## tetragonal VMoO5 [P4/n], W_Mo defect, 1 out of 4
LDA+U results
remark: doubtful
M_tot per cell: 4.002 μ_B

## tetragonal Cd2HgS2Te [I-4m2], Sb_Te defect, 1 out of 5
r2SCAN+D3(BJ) results
M_tot per cell: 1 μ_B
largest local spin magnetic moment μ_spin: 0.244 μ_B

## Ruddlesden–Popper Sr3Ti2O7 [I4/mmm], Lu_Sr defect (12-fold site), 1 out of 6
OFR2 results
remark: doubtful: the moment doesn't fit the electron count, so bands are partly filled on this k-mesh
M_tot per cell: 0.747 μ_B
largest local spin magnetic moment μ_spin: 0.197 μ_B

## CaIrO3-type MgSiO3, Cr_Mg defect, 1 out of 12
r2SCAN+rVV10 results
M_tot per cell: 4 μ_B
largest local spin magnetic moment μ_spin: 3.107 μ_B

## triclinic FePO4 [P-1], neutral V_O defect (site 3 of 4), supercell of 36 atoms
HLE16 results
M_tot per cell: 0.002 μ_B
largest local spin magnetic moment μ_spin: 4.025 μ_B

## ilmenite-type ZnSiO3 [R-3], Ru substituting for Si, 1 in 8
PBEsol+SOC results
M_tot per cell: 1.985 μ_B
largest local spin magnetic moment μ_spin: 1.373 μ_B
maximum absolute site-resolved orbital moment m_orb: 0.031 μ_B

## monoclinic CaCr2O6 [C2/m], Y_Ca defect, 1 out of 4
PBEsol results
M_tot per cell: 9 μ_B
largest local spin magnetic moment μ_spin: 1.167 μ_B

## trigonal Sr3Fe3Si2SbO14 [P321], Ni_Fe defect, 1 out of 6
BEEF-vdW results
remark: not the ground state
M_tot per cell: 28 μ_B
largest local spin magnetic moment μ_spin: 3.953 μ_B

## monoclinic MgCu2SiS3Se [Cm], Br_S defect (site 2 of 2), 1 out of 12
LDA results
M_tot per cell: 0.990 μ_B
largest local spin magnetic moment μ_spin: 0.509 μ_B

## rhombohedral Cd3Hg2Zn2S7 [R3m], P_S defect (next to 3 Cd and 1 Hg), 14.3% P-doped
optB88-vdW+U results
remark: doubtful
M_tot per cell: 0.102 μ_B
largest local spin magnetic moment μ_spin: 0.037 μ_B

## tetragonal Ti2CrCN2 [I4mm], vanadium on the Cr site, 20% V-doped
HSE06 results
remark: not the ground state; doubtful
M_tot per cell: 7.445 μ_B
largest local spin magnetic moment μ_spin: 2.665 μ_B

## cubic BeO [Pm-3n], N_O defect, 1 out of 24
r2SCAN results
M_tot per cell: 1 μ_B
largest local spin magnetic moment μ_spin: 0.508 μ_B

## stannite Cu2HgGeS4 [I-42m], Nb substituting for Hg, 1 in 5
vdW-DF-C09 results
remark: doubtful: the moment doesn't fit the electron count, so bands are partly filled on this k-mesh
M_tot per cell: 0.745 μ_B
largest local spin magnetic moment μ_spin: 0.563 μ_B

## cubic La2O3 [Ia-3], K_La defect (site 1 of 2), 1 out of 16
r2SCAN+rVV10 results
M_tot per cell: 2 μ_B
largest local spin magnetic moment μ_spin: 0.153 μ_B

## orthorhombic AgCNS [Pnnm], Co substituting for Ag, 1 in 8
AM05+U results
M_tot per cell: 2 μ_B
largest local spin magnetic moment μ_spin: 1.939 μ_B

## tetragonal BiAlO3 [P4mm], Cd_Al defect, 1 out of 8
HSE06 results
remark: doubtful
M_tot per cell: 0.000 μ_B
largest local spin magnetic moment μ_spin: 0.000 μ_B